| crystal | symmetry | system | theory | remark | result |
|---|---|---|---|---|---|
| diniobium nitride | P-31m, No. 162 | H hopping between interstitial positions, no tunneling, in the fastest direction, within the (001) plane | r2SCAN + harmonic transition-state theory | not checked against measurements; reaching this path from the most stable site may cost more | log10 of the diffusion coefficient in m²/s at 100 °C -14.2; log10 of the diffusion coefficient in m²/s at 400 °C -10.7; log10 of the diffusion coefficient in m²/s at 800 °C -9.1; Arrhenius activation energy E_a of diffusion at 400 °C 0.57 eV; base-10 logarithm of the Arrhenius prefactor for diffusion in m²/s at 400 °C -6.4 |
| tantalum mononitride | P-6m2, No. 187 | C hopping between interstitial positions, at rest C takes a site of N and pushes that atom out, in the slowest direction, along [001] | PBEsol + harmonic transition-state theory on rescaled r2SCAN geometries and vibrations | not checked against measurements; a lower path may have been missed; most of the impurity would be trapped at vacancies, so a measured diffusivity would be lower | log10 of the diffusion coefficient in m²/s at 100 °C -48.2; log10 of the diffusion coefficient in m²/s at 400 °C -29.9; log10 of the diffusion coefficient in m²/s at 800 °C -21.4; Arrhenius activation energy E_a of diffusion at 400 °C 3.05 eV; base-10 logarithm of the Arrhenius prefactor for diffusion in m²/s at 400 °C -7.1 |
| single Cl atom inserted into amorphous Ti37Al27C36 | - | mean over cells, no tunneling | r2SCAN + harmonic transition-state theory | not checked against measurements; a site's energy may be too low, if the glass itself settled; a most stable site has a host atom moved to another place, and a lower one may have been missed; mostly host atoms move at a saddle, so the prefactor is poor; for H in metallic glasses such barriers are mostly above the measured ones; a learned potential made the glass; may be off by several orders of magnitude | log₁₀ D (D in m²/s) at 25 °C -48.2; log₁₀ D (D in m²/s) at 100 °C -39.9; log₁₀ D (D in m²/s) at 400 °C -25.3 |
| single Cl atom inserted into amorphous Ta2N | - | mean over cells, no tunneling | r2SCAN + harmonic transition-state theory | not checked against measurements; the glass itself settled at a site, which makes this unsure; a saddle's energy may be too low, if the glass itself settled; a most stable site has a host atom moved to another place, and a lower one may have been missed; an unconverged hop may be higher; a cell of the glass isn't fully settled; for H in metallic glasses such barriers are mostly above the measured ones; a learned potential made the glass; may be off by several orders of magnitude | log₁₀ D (D in m²/s) at 25 °C -70.8; log₁₀ D (D in m²/s) at 100 °C -58.0; log₁₀ D (D in m²/s) at 400 °C -35.3 |
| platinum dialuminide | Fm-3m, No. 225 | H hopping between interstitial positions, no tunneling | RPBE + harmonic transition-state theory on rescaled r2SCAN geometries and vibrations | not checked against measurements; the saddle has a very soft mode, so its vibrations are rough | log10 of the diffusion coefficient in m²/s at 100 °C -9.4; log10 of the diffusion coefficient in m²/s at 400 °C -8.1; log10 of the diffusion coefficient in m²/s at 800 °C -7.4; Arrhenius activation energy E_a of diffusion at 400 °C 0.23 eV; base-10 logarithm of the Arrhenius prefactor for diffusion in m²/s at 400 °C -6.4 |
| nickel monosilicide | Pnma, No. 62 | F hopping between interstitial positions, on the way F takes a site of Si and pushes that atom out, in the slowest direction, along [100] | RPBE + harmonic transition-state theory on rescaled r2SCAN geometries and vibrations | not checked against measurements; most of the impurity would be trapped at vacancies, so a measured diffusivity would be lower | log10 of the diffusion coefficient in m²/s at 100 °C -16.0; log10 of the diffusion coefficient in m²/s at 400 °C -11.9; log10 of the diffusion coefficient in m²/s at 800 °C -10.0; Arrhenius activation energy E_a of diffusion at 400 °C 0.69 eV; base-10 logarithm of the Arrhenius prefactor for diffusion in m²/s at 400 °C -6.7 |
| tungsten carbide | P-6m2, No. 187 | O hopping between interstitial positions, in the fastest direction, along [001] | RPBE + harmonic transition-state theory on rescaled r2SCAN geometries and vibrations | not checked against measurements; a lower path may have been missed; most of the impurity would be trapped at vacancies, so a measured diffusivity would be lower | log10 of the diffusion coefficient in m²/s at 100 °C -42.4; log10 of the diffusion coefficient in m²/s at 400 °C -25.9; log10 of the diffusion coefficient in m²/s at 800 °C -18.3; Arrhenius activation energy E_a of diffusion at 400 °C 2.75 eV; base-10 logarithm of the Arrhenius prefactor for diffusion in m²/s at 400 °C -5.3 |
| TiAl3 | I4/mmm | H migration by the interstitial mechanism, no tunneling, in the fastest direction, within the (001) plane | r2SCAN+rVV10 + harmonic transition-state theory on rescaled r2SCAN geometries and vibrations | not checked against measurements | log10 of the diffusion coefficient in m²/s at 100 °C -12.3; log10 of the diffusion coefficient in m²/s at 400 °C -9.5; log10 of the diffusion coefficient in m²/s at 800 °C -8.3; Arrhenius activation energy E_a of diffusion at 400 °C 0.45 eV; base-10 logarithm of the Arrhenius prefactor for diffusion in m²/s at 400 °C -6.1 |
| titanium aluminide | P4/mmm, No. 123 | F hopping between interstitial positions, in the slowest direction, within the (001) plane | RPBE + harmonic transition-state theory on rescaled r2SCAN geometries and vibrations | not checked against measurements; run without spin, though r2SCAN would give the crystal moments | log10 of the diffusion coefficient in m²/s at 100 °C -13.8; log10 of the diffusion coefficient in m²/s at 400 °C -10.6; log10 of the diffusion coefficient in m²/s at 800 °C -9.1; Arrhenius activation energy E_a of diffusion at 400 °C 0.54 eV; base-10 logarithm of the Arrhenius prefactor for diffusion in m²/s at 400 °C -6.5 |
| Pt | Fm-3m | O migration by the interstitial mechanism | r2SCAN+rVV10 + harmonic transition-state theory on rescaled r2SCAN geometries and vibrations | the same calculation in r2SCAN missed its lab check on diffusivities; run without spin, though r2SCAN would give the crystal moments; most of the impurity would be trapped at vacancies, so a measured diffusivity would be lower | log10 of the diffusion coefficient in m²/s at 100 °C -28.3; log10 of the diffusion coefficient in m²/s at 400 °C -18.3; log10 of the diffusion coefficient in m²/s at 800 °C -13.7; Arrhenius activation energy E_a of diffusion at 400 °C 1.66 eV; base-10 logarithm of the Arrhenius prefactor for diffusion in m²/s at 400 °C -5.9 |
| copper dialuminide | I4/mcm, No. 140 | C hopping between interstitial positions, in the fastest direction, along [001] | RPBE + harmonic transition-state theory on rescaled r2SCAN geometries and vibrations | not checked against measurements | log10 of the diffusion coefficient in m²/s at 100 °C -15.9; log10 of the diffusion coefficient in m²/s at 400 °C -11.3; log10 of the diffusion coefficient in m²/s at 800 °C -9.1; Arrhenius activation energy E_a of diffusion at 400 °C 0.78 eV; base-10 logarithm of the Arrhenius prefactor for diffusion in m²/s at 400 °C -5.4 |
| MoP | P-6m2 | H migration by the interstitial mechanism, no tunneling, in the slowest direction, within the (001) plane | RPBE + harmonic transition-state theory on rescaled r2SCAN geometries and vibrations | not checked against measurements | log10 of the diffusion coefficient in m²/s at 100 °C -28.1; log10 of the diffusion coefficient in m²/s at 400 °C -18.1; log10 of the diffusion coefficient in m²/s at 800 °C -13.5; Arrhenius activation energy E_a of diffusion at 400 °C 1.66 eV; base-10 logarithm of the Arrhenius prefactor for diffusion in m²/s at 400 °C -5.7 |
| titanium disilicide | Fddd, No. 70 | F hopping between interstitial positions, with a the shortest axis and c the longest, in the slowest direction, along [010] | r2SCAN + harmonic transition-state theory | not checked against measurements; most of the impurity would be trapped at vacancies, so a measured diffusivity would be lower | log10 of the diffusion coefficient in m²/s at 100 °C -14.5; log10 of the diffusion coefficient in m²/s at 400 °C -11.1; log10 of the diffusion coefficient in m²/s at 800 °C -9.5; Arrhenius activation energy E_a of diffusion at 400 °C 0.56 eV; base-10 logarithm of the Arrhenius prefactor for diffusion in m²/s at 400 °C -6.9 |
| vanadium | Im-3m, No. 229 | C hopping between interstitial positions | RPBE + harmonic transition-state theory on rescaled r2SCAN geometries and vibrations | the same calculation in r2SCAN missed its lab check on diffusivities; run without spin, though r2SCAN would give the crystal moments | log10 of the diffusion coefficient in m²/s at 100 °C -21.9; log10 of the diffusion coefficient in m²/s at 400 °C -15.1; log10 of the diffusion coefficient in m²/s at 800 °C -11.9; Arrhenius activation energy E_a of diffusion at 400 °C 1.13 eV; base-10 logarithm of the Arrhenius prefactor for diffusion in m²/s at 400 °C -6.6 |
| Ti2AlC | P6_3/mmc, No. 194 | B hopping between interstitial positions, in the slowest direction, along [001] | RPBE + harmonic transition-state theory on rescaled r2SCAN geometries and vibrations | not checked against measurements | log10 of the diffusion coefficient in m²/s at 100 °C -42.3; log10 of the diffusion coefficient in m²/s at 400 °C -26.2; log10 of the diffusion coefficient in m²/s at 800 °C -18.7; Arrhenius activation energy E_a of diffusion at 400 °C 2.67 eV; base-10 logarithm of the Arrhenius prefactor for diffusion in m²/s at 400 °C -6.1 |
| copper | Fm-3m, No. 225 | F hopping between interstitial positions | PBEsol + harmonic transition-state theory on rescaled r2SCAN geometries and vibrations | not checked against measurements; most of the impurity would be trapped at vacancies, so a measured diffusivity would be lower | log10 of the diffusion coefficient in m²/s at 100 °C -9.6; log10 of the diffusion coefficient in m²/s at 400 °C -8.4; log10 of the diffusion coefficient in m²/s at 800 °C -7.8; Arrhenius activation energy E_a of diffusion at 400 °C 0.21 eV; base-10 logarithm of the Arrhenius prefactor for diffusion in m²/s at 400 °C -6.8 |